Simulation summary

| crystal | space group | system | functional | result |
|---|---|---|---|---|
| F₂LuSe₂Y(112̄0) | R3̄m | 4.0 Å film | PBE | average nearest-neighbor distance 2.434 Å; separation of the film's two opposite outermost atomic planes 2.443 Å; shortest interatomic distance 2.191 Å |
| GeSiO4 | C2221 | (110) surface, 10.0 Å film | PBEsol | average nearest-neighbor distance 1.673 Å; separation of the film's two opposite outermost atomic planes 6.586 Å; shortest interatomic distance 1.631 Å |
| S₂SnTe₂W(110) | Imm2 | 10.7 Å film | PBEsol | average nearest-neighbor distance 2.513 Å; separation of the film's two opposite outermost atomic planes 8.866 Å; shortest interatomic distance 2.253 Å |
| ZnO | - | (10-10) film, about 8 Å thick, with Se for the outermost O | PBEsol | average nearest-neighbor distance 2.021 Å; z_max − z_min of the atomic positions 8.370 Å; substituent–host NN distance in the slab 2.332 Å |
| BaBiLa(010) | Imm2 | 5.2 Å film | PBE | average nearest-neighbor distance 3.408 Å; separation of the film's two opposite outermost atomic planes 4.962 Å; shortest interatomic distance 3.291 Å |
| Cu₅W(101̄0) | P6₃22 | 7.7 Å film | PBEsol | average nearest-neighbor distance 2.455 Å; separation of the film's two opposite outermost atomic planes 6.534 Å; shortest interatomic distance 2.429 Å |
| CoFe₂Ni(110) | P4/mmm | 6.2 Å film | PBE | average nearest-neighbor distance 2.412 Å; separation of the film's two opposite outermost atomic planes 4.183 Å; shortest interatomic distance 2.357 Å |
| Mo | Im-3m | (311) surface, 5.7 Å film | PBEsol | average nearest-neighbor distance 2.557 Å; separation of the film's two opposite outermost atomic planes 4.755 Å; shortest interatomic distance 2.543 Å |